DFT results

With r2SCAN meta-GGA, we obtain for tetragonal SrPrMn₂As₂N (I4mm) (remark: 4f moments left out) a largest atomic moment of 3.84 μB, a magnetisation of 0.00 T, a size of the spin polarisation at Fermi level of 0.00 % and a lead of parallel spins over the best other order of -174 meV per magnetic atom.
With r2SCAN+U, we obtain for CoPdZrO6 (P21) a volume of 10.2 Å³ per atom.
Calculations on monoclinic GeTeSe (P2₁/c) with r2SCAN+rVV10 yield an energy above competing phases of 7 meV/atom.
With HSE06 hybrid DFT, we obtain for NaOH (Pbcm) a theoretical least direct gap of 5.39 eV.
Calculations on orthorhombic NaAl₅P₄Te₂ (Amm2) with a learned potential, on a structure that the potential relaxed and DFT didn't yield a volume by a learned potential, on a structure that it relaxed and DFT didn't of 23.27 Å³ per atom, a formation energy by a learned potential, on a structure that it relaxed and DFT didn't of -0.752 eV per atom and an energy above rivals by a learned potential, on a structure that it relaxed and DFT didn't of 38 meV per atom.
Calculations on ZnCrF4 (P21/c) with r2SCAN+U (remark: the magnetic order is undecided) yield a largest atomic moment of 3.14 μB, a magnetisation of 0.63 T and a lead of parallel spins over the best other order of 0.0 meV per magnetic atom.
Calculations on triclinic Ag₃Cu₄O₈ (silver copper oxide) (P1̄) with r2SCAN meta-GGA yield a density of 6.38 g/cm³, an energy above competing phases of 47 meV/atom, a cohesive energy of 3.59 eV/atom and a states at Fermi level of 0.41 per eV per atom.
With r2SCAN+U+rVV10, we obtain for triclinic MgCr(CO₃)₂ (P1̄) a net moment of 0.00 μB per atom.
Calculations on the (110) face of tetragonal Sr₄Ca₄Ti₃Ge₅O₂₄ (I4₁/a) with r2SCAN meta-GGA yield a surface energy of 1.42 J/m².
Calculations on monoclinic K₅SiN₃ (P2₁/m) with r2SCAN meta-GGA yield a volume of 33.5 Å³ per atom.
With r2SCAN meta-GGA, we obtain for the (112) face of orthorhombic CeReRuB₆ (cerium rhenium ruthenium boride) (Imm2) a surface energy of 2.02 J/m².
With r2SCAN+U, we obtain for Y2NiSiO6 (P-1) a density of 4.59 g/cm³ and an energy above competing phases of 87 meV/atom.
Calculations on monoclinic CuHgSbSe₃ (Cc) with r2SCAN+rVV10 yield an energy of formation of -0.20 eV per atom.
Calculations on trigonal Pd₅C₃Bi (P312) with r2SCAN meta-GGA yield a density of 10.01 g/cm³, an energy above competing phases of 32 meV/atom, a cohesive energy of 5.17 eV/atom and a states at Fermi level of 0.41 per eV per atom.
With r2SCAN meta-GGA, we obtain for Mn2Co4B3 (Pmma) a largest atomic moment of 2.90 μB, a magnetisation of 1.62 T, a size of the spin polarisation at Fermi level of 31 % and a lead of parallel spins over the best other order of 44 meV per magnetic atom.
Calculations on rhombohedral BeSiO₃ (R3̄) with HSE06 hybrid DFT yield a theoretical least direct gap of 8.31 eV.